DFT results

formula & space group & case & method & remark & result \\
\hline
non-crystalline InGaZnO$_{4}$ & - & O atom (bonded to 2 In and 1 Ga; 1.77 Å from the defect) at an O vacancy holding one H (charge -1; as H on metal; the missing O was bonded to 3 In; nearest metals In at 1.9 Å, In at 2.0 Å, In at 2.2 Å, Zn at 3.0 Å and In at 3.1 Å) & r2SCAN meta-GGA & such values missed their lab check; a learned potential made the glass; it may ionize in a larger cell; metals trap two of the electrons, and in HSE06 such forms are almost never as stable as charge +1 & NQCC C_Q for ¹⁷O -3.83 MHz; quadrupolar asymmetry parameter η$_{Q}$ 0.71 \\
hexagonal titanium carbosilicide & P6$_{3}$/mmc, #194 & vacancy-mediated cobalt diffusion, occupying the Si lattice site, associated with a missing Si atom & optB86b-vdW on r2SCAN geometries & not checked against measurements; the host rearranges differently round the pair and the lone vacancy & solute–vacancy binding energy (positive = attractive) 0.17 eV \\
amorphous SiO$_{2}$ surface bearing 4.1 OH groups per nm² & - & reaction [C2H3O2]* + Mo(cht)(CO)3 → [C2H3O2]Mo(cht)(CO)2* + CO (Mo(cht)(CO)3 = tricarbonyl(cycloheptatriene)molybdenum) at a full inhibitor layer of acetic acid (bound by AcOH + OH* → C2H3O2* + H2O; 3.4 per nm²), 1.45 nm² surface unit cell, gas-phase pressure of 10 Pa & transition-state theory on optB88-vdW//r2SCAN+rVV10 & not checked against measurements; one patch of a glass that a learned potential made; the slab has a lower form; with estimated vibrations & Arrhenius-form activation energy for release of the gaseous product from the surface at 250 °C 0.27 eV; log10(k$_{des}$/s⁻¹) of the gaseous product at 250 °C 11.0 \\
β-Si3N4(0001) with 6.0 NH2 and 6.0 NH per nm² & - & band of the scissor of NH2 bonded to Si (4 modes per cell) at the reacting site before the step N-H* + SiMe3(NMe2) → N-SiMe2(NMe2)* + CH4, 1.5 nm² cell & rev-vdW-DF2 & not checked against measurements & I$_{IR}$ per cell (E ⊥ surface) 110 km/mol \\
clean Si$_{0.5}$Ge$_{0.5}$(100)-p(2×2) with buckled dimers & - & Cl atom (bonded to Si of the surface) of reacted SiMe3Cl (split into C3H9Si (on Ge) and Cl (on Si)), coverage 0.82 × 10¹⁴ cm⁻² & r2SCAN ΔSCF on r2SCAN+rVV10 geometries & its lab check passed, but had no case like this; one random arrangement of the alloy; other products may be lower & Cl 2p3/2 core-level binding energy (CLBE, from the surface's pre-adsorption vacuum level, aligned to one measured peak) 203.91 eV \\
N$_{2}$H$_{4}$* + F* → NH$_{2}$NH* + HF* on Mo(321) & - & - & harmonic transition-state theory on RPBE//rev-vdW-DF2 & - & log10 of the forward rate coefficient in s⁻¹ per surface site at 200 °C, for unit coverages of the reactants 0.7; log10 of the forward rate coefficient in s⁻¹ per surface site at 300 °C, for unit coverages of the reactants 2.9; log10 of the forward rate coefficient in s⁻¹ per surface site at 400 °C, for unit coverages of the reactants 4.5; common logarithm of the rate constant of the back reaction in s⁻¹ per site, at 300 °C and unit coverages 11.1 \\
the first transition state in the aqueous cleavage of the B-F bond of [B(OH)2F-F]⁻ by OH⁻ & - & 3 further explicit waters, etchant at 1 mol/L, dissociative path; at this point: B-F breaks & B3LYP-D4/C-PCM & continuum solvation is poor at so high a charge & interatomic distance r(B-F) for the bond to the departing group 1.970 angstrom; abs(ν$_{imag}$) 256 1/cm \\
breaking of the Ge–F bond in Ge(OH)$_{3}$-F by aqueous OH⁻ & - & 3 added explicit waters, c(etchant) = 1 mol/L, along the associative path & LC-ωPBE-D3(BJ)/SMD//B3LYP-D4 & this method missed its lab check & Gibbs free energy of activation ΔG‡ at 25 °C for the greatest climb from the reactants or any previously reached minimum 26.6 kJ/mol; log10(k$_{Eyring}$/s⁻¹) per bond at 25 °C with 1 mol/L etchant 8.1 \\
gas-phase formation of Ta(NH$_{2}$NH)Br$_{4}$ and HBr from TaBr$_{5}$ and N$_{2}$H$_{4}$ by protonolysis & - & - & ωB97M-V//ωB97X-D3(BJ) & - & Eckart tunneling correction factor for the highest transition state at 100 °C 1; Eckart tunneling correction factor for the highest transition state at 200 °C 1; Eckart tunneling correction factor for the highest transition state at 300 °C 1; Eckart tunneling correction factor for the highest transition state at 400 °C 1 \\
gaseous SnH2(OH) & - & name: dihydrido(hydroxo)tin & ωB97X-D3(BJ) & - & Hirshfeld charge q(Sn) 0.40 e; Hirshfeld charge of the least positive terminal H on the central Sn -0.09 e; Hirshfeld charge of the most positive terminal H attached to the central Sn -0.08 e; q$_{Hirshfeld}$(OH) -0.23 e; Hirshfeld spin on Sn 0.72; minimum spin population (Hirshfeld) of a terminal hydrogen atom bound to the central tin 0.08 \\
hydroxylated α-Al2O3(0001), with 15.3 bridging OH per nm² & - & O atom (in a molecule with no bond to the surface; bonded to H and C; accepting an H bond from O, donating an H bond to O) of intact adsorbed acetylacetone (enol), coverage 0.73 per nm² & r2SCAN ΔSCF on r2SCAN+rVV10 geometries & - & O 1s core-level binding energy (CLBE, from the surface's pre-adsorption vacuum level, aligned to one measured peak) 537.99 eV; O 1s binding energy shift relative to the substrate peak 3.75 eV; initial-state part of BE(O 1s) − BE(substrate O 1s) 3.16 eV; final-state (screening) contribution to the O 1s binding energy shift from the substrate line 0.59 eV \\
dissociation of HNO$_{2}$ into H⁺ and NO$_{2}$⁻ in aqueous solution & - & ligand, in any protonation state: nitrite & LC-ωPBE-D3(BJ)/SMD//B3LYP-D4 with no outer waters and a literature proton hydration energy & the same calculation in ωB97M-V/SMD missed its lab check; the method's mean absolute error on like measurements is 3.8 log units & −log₁₀ K$_{a}$ (T = 25 °C) 3.5 \\
monoclinic (P21/c) Hf0.5Zr0.5O2 with Mg on 3.12% of the cation sites and compensating vacancies on 1.56% of the O sites & - & stress-free, one quasi-random Zr16Hf15MgO63 cell & r2SCAN meta-GGA & not checked against measurements & relative energy (polar Pca2_1 phase = 0) -54.2 meV per formula unit \\
ZnO (P63mc) with I on 2.78% of the O sites (1.2×10²¹ cm⁻³) & - & periodic array of neutral dopants, at the undoped r2SCAN lattice, no spin-orbit coupling & TASK on r2SCAN geometries & not checked against measurements & Fermi-surface band velocity as a fraction of the undoped band's, corrected for folding by the dopant superlattice 1.01; Fermi-surface spectral weight of the unfolded band 92 %; I band character at E$_{F}$ 1.5 %; band weight on replaced host atom (undoped, at FS) 1.5 % \\
the gas-phase dissociative electron attachment e⁻ + SnMe3(GeH3) → SnMe2(GeH3)⁻ + CH3 & - & - & r2SCAN-D4//ωB97X-D3(BJ) & not checked against measurements & 0 K thermochemical threshold energy 0.65 eV \\
RuAl & Pm-3m & step along [011] on the Al-ended (100) surface, unreconstructed, one layer high, from the vicinal (3 -1 1) surface with terraces 6.3 Å wide, second lowest-energy edge termination in PBEsol at midway chemical potentials, whose least coordinated atom is Al with 4 neighbours, with 1 more Al atom per period than the crystal and its terraces would have & LDA on rescaled PBEsol geometries & the same calculation in r2SCAN+rVV10 missed its lab check & step energy per repeat unit at the midpoint of the pure-element chemical potential limits 1887 meV; E$_{step}$ per unit length (μ midway between the pure-element limits) 450.5 meV/Å; step formation energy per period in the Ru-rich limit (μ_Ru of pure Ru) 2515 meV; step formation energy per period in the Al-rich limit (μ_Al of pure Al) 1259 meV \\
gas-phase electron-impact dissociative ionization Ge(OH)$_{3}$ + e⁻ → OH⁺ + Ge(OH)$_{2}$ + 2e⁻ & - & - & CCSD(T)//ωB97X-D3(BJ) & not checked against measurements & 0 K thermochemical threshold energy 15.00 eV \\
the reaction cyclo[CH2CH2CHCHCH]* → CpH* + H* on Al-terminated γ-TiAl(110) & - & - & rev-vdW-DF2 & this method missed its lab check & transition-state energy relative to the adsorbed reactant 0.89 eV \\
wurtzite Al$_{0.67}$Sc$_{0.33}$N alloyed with Lu at 16.7% of the cation sites & - & stress-free, Al$_{24}$Sc$_{16}$Lu$_{8}$N$_{48}$ SQS supercell, one configuration & DFT (PBEsol) & not checked against measurements & a 3.403 angstrom; cell length c 4.897 angstrom \\
wurtzite GaN with B on 4.17% of the cation sites & - & (0001) film at -2% biaxial strain, one quasi-random Ga46B2N48 cell & DFT (PBEsol) & not checked against measurements & clamped static relative permittivity perpendicular to the c axis 9.64; static dielectric constant along c at fixed strain 11.02 \\
CF$_{2}$O on the (211) surface of rhodium & - & - & RPBE//rev-vdW-DF2 & the same calculation in rev-vdW-DF2 missed its lab check; some starts fell apart, so it may be short-lived & adsorption energy ΔE$_{ads}$ (exothermic negative) -0.04 eV; formation energy w.r.t. H$_{2}$O(g) + CH$_{4}$(g) + HF(g) + H$_{2}$(g) 2.95 eV \\
short-circuited CoAl(110)/wurtzite GaN(0001)/CoAl(110) capacitor & - & film thickness 8 cation planes, CsCl-structured CoAl strained in-plane to match the film, atomically sharp interfaces, single-domain state & PBEsol on r2SCAN+rVV10 geometries & the same calculation in r2SCAN+rVV10 missed its lab check; sensitive to spin; includes any change in the interface's bonding & Φ$_{n}$(P away from electrode) − Φ$_{n}$(P toward electrode) -0.75 eV \\
gaseous Ir(PMe3)⁺ & - & triplet, cation of: (trimethylphosphine)iridium & ωB97X-D3(BJ) & - & ZPE 3.146 eV \\
amorphous WN with one W atom replaced by B & - & arithmetic mean over sites & PBEsol on r2SCAN geometries & not checked against measurements; a learned potential made the glass; some hops differ from the host atom's; sites were chosen for an easy hop of the host's atom & binding energy to a neighboring W vacancy (positive = attractive) 0.44 eV \\